| compound | case | theory | remark | formation energy E_f [eV] |
|---|---|---|---|---|
| Sb6S4Te5 | neutral Te antisite on the S site (Te_{S}) (site 1 of 4) in a sheet, 30-atom cell, from the pure elements | HSE06 | doubtful: it includes the strain energy of another functional's geometry | 0.1 |